At the B3LYP-D4/C-PCM with no outer waters level, aqueous [WOF5(OH)]²⁻ (pentagonal bipyramidal, singlet) shows a shortest bond length from W to F of 1.978 Å, a longest bond length from W to F of 2.019 Å, a bond length from W to oxo of 1.732 Å and a bond length from W to hydroxide of 2.001 Å.